Computed values

| Formula | Space group | Case | Method | Remark | Result |
|---|---|---|---|---|---|
| Si dangling bond (three O back bonds) near the interface of SiO2 with the polar faces of 4H-SiC | - | 4.6 Å into the amorphous SiO2 from interface 1, the Si face, (0001), of 4H-SiC against SiO2, total charge 0, reaction: Si• + HCl → Si-Cl + H | DFT-HSE06 | one path at one site in one model; not checked against measurements | energy change of the reaction (products minus reactants) -0.19 eV |
| diamond cubic Si | Fd-3m, no. 227 | Te(Si), N_defect = 1e20 cm^-3, charge state +2, free-carrier scattering omitted | r2SCAN + T-matrix and Boltzmann transport | this method missed its lab check on dopants that give free carriers | κL (300 K, boundary MFP 20 nm) 13.5 W/mK; κL (300 K, boundary MFP 100 nm) 25.1 W/mK; κL (300 K, boundary MFP 1000 nm) 37.1 W/mK |
| single gas-phase pair of neutral In and Os atoms | - | collision: head-on, energy: CM frame, electronic state: lowest found | scalar-relativistic ωB97M-V | not checked against measurements | distance of closest approach at 300 eV 0.988 Å; distance of closest approach at 1000 eV 0.744 Å; distance of closest approach at 3000 eV 0.549 Å |
| gaseous NF2Cl | - | name: chlorodifluoroamine | CCSD(T)//ωB97X-D3(BJ) | not checked against measurements | adiabatic ionisation potential (AIP) 11.33 eV; AEA (anion consists of loosely bound fragments) 2.23 eV; anion VDE (anion is a weakly bound complex of fragments) 3.64 eV |
| B-Ta2O5 | C2/c | Sb on Ta's site | DFT-HSE06 | - | nearest-neighbour Sb–O distance, charge state +2 1.88 Å; displacement of Sb from the lattice site in charge state +2 0.21 Å; nearest-neighbour Sb–O distance, charge state +1 1.93 Å; displacement of Sb from the lattice site in charge state +1 0.19 Å; nearest-neighbour Sb–O distance, charge state 0 1.91 Å; displacement of Sb from the lattice site in charge state 0 0.09 Å |
| zinc-blende AlAs | - | Ge(As), N_defect = 1e20 cm^-3, charge state -1, free-carrier scattering omitted | PBEsol (partly with r2SCAN force constants) + T-matrix and Boltzmann transport | the same calculation in r2SCAN missed its lab check on dopants that give free carriers; the defect's scattering is probably a little low; the change in the bonds probably reaches beyond the atoms calculated | κL (300 K, boundary MFP 20 nm) 7.43 W/mK; κL (300 K, boundary MFP 100 nm) 18.2 W/mK; κL (300 K, boundary MFP 1000 nm) 39.8 W/mK |
| Si at the hcp Ru Σ7 (21-30)[0001] symmetric tilt GB | - | solute concentration at the boundary of 1 atom/0.61 nm² | RPBE | only its sign in r2SCAN was checked against measurements; the host has moments that may be an artifact | ΔW_sep per solute atom (Rice-Wang), as-cleaved solute site, negative for embrittlement -0.12 eV |
| interface between Al- and Al2-terminated θ-CuAl2(110) slabs with 11.5 interfacial F atoms per nm² | - | bottom layer named first, in-plane close-packed directions parallel | PBEsol + Landauer transport | the same calculation in r2SCAN missed its lab check on sharp joins of pure metals; an idealized interface; may not be converged; a lower structure may exist | resistance-area product 8.83 fΩ m²; mean reflection coefficient for electrons 89.1 %; area-normalized Landauer conductance 0.1009 ×10¹⁵ S/m² |
| beta-Si3N4 | - | nearest-neighbor C(N)–Ge(Si) pair, charge -1, on the N site with 3 Si at 1.73 to 1.74 Å, atom: Si with 1 C at 1.73 Å and 3 N at 1.75 to 1.76 Å, 1.7 Å from the defect | HSE06 ΔSCF on r2SCAN geometries | such values missed their lab check; the frozen core may make Si's shifts 10 to 20% too large | Si 2p core-level binding energy shift from the defect-free crystal -1.54 eV |
| the reaction Ru(CH3)Cl(CO)3* → RuCl(CO)3* + CH3* on Al-terminated RuAl(100) | - | - | rev-vdW-DF2 | this method puts whole depositions too far uphill | reaction energy at infinite separation of the adsorbed species -0.93 eV |
| amorphous In-Ga-Zn oxide (In:Ga:Zn = 2:1:1) | - | O atom (bonded to 2 In and 1 Ga; 1.69 Å from the defect) at interstitial H (charge -1; as a hydroxyl; nearest metals Zn at 2.5 Å, Zn at 2.6 Å, In at 2.6 Å, In at 2.8 Å and Ga at 2.8 Å) | DFT-r2SCAN | such values missed their lab check; a learned potential made the glass; metals trap two of the electrons, and in HSE06 such forms are almost never as stable as charge +1; includes a lasting rearrangement of the glass | C_Q(¹⁷O) 2.61 MHz; quadrupolar asymmetry parameter ηQ 0.59 |
| amorphous oxide with a metal composition of In:Ga:Zn = 2:1:2 | - | O atom (of a hydroxyl; neighbours Ga at 1.91 Å (which has 4 O), Zn at 2.08 Å (5 O), In at 2.57 Å (6 O); H at 0.997 Å; 1.0 Å from the defect) at interstitial H (charge +1; as a hydroxyl; nearest metals Ga at 2.3 Å, Ga at 2.5 Å, Zn at 2.7 Å, Ga at 3.3 Å and In at 3.3 Å), broadened by 1 eV, energy scale aligned to the experimental peak of ZnO | r2SCAN with a full core hole | such values missed their lab check; a learned potential made the glass; includes a lasting rearrangement of the glass | O K-edge absorption onset at a cross section of 0.25 Mb 533.88 eV; absorption-weighted mean photon energy ⟨E⟩ at the O K edge from 528 to 548 eV 539.63 eV; O K-edge XANES peak energy (peak 1 of 2) 538.8 eV; O K-edge XAS peak position (peak 2 of 2) 543.9 eV |